Formula  Space group  System  Method  Remark  Resistivity at 300 K [μΩ cm]
HfVInC  P-3m1  on the lattice of TiVInC  r2SCAN  -  55.1
Y2HfIn3  P4/mmm  using the Sc2HfIn3 cell parameters  r2SCAN  -  22.3
TiW2Sn  Ama2  -  r2SCAN  doubtful  75.1
MoCuAl  Imma  -  r2SCAN  -  37.0
HfIr2Cu  I4/mmm  using the TaIr2Cu cell parameters  r2SCAN  -  21.7
Rh3Al  P4/mbm  -  PBEsol  -  18.0
TaZrSi  Fmmm  -  PBEsol  doubtful: it relaxed to a cell whose proportions differ from the given one's by over 8%  26.9
NbS  P-6m2  -  PBEsol  doubtful  15.9
HfAl2Si  I-4m2  -  PBEsol  -  18.4
ordered Ta0.5Nb0.5Mo  F-43m  -  r2SCAN  -  6.1
Sc3Zr  Cmmm  -  PBEsol  -  62.8
Hf3NbC4  Pm-3m  -  PBEsol  -  16.9
LaPt3Cu2  P6/mmm  -  PBEsol  doubtful  22.5
NbTa2Mo  Fm-3m  on the lattice of NbW2Mo  r2SCAN  -  8.8
Zn2ScSn  P4/mmm  -  PBEsol  -  10.7
RuRh2Zn  I-4m2  -  PBEsol  -  15.6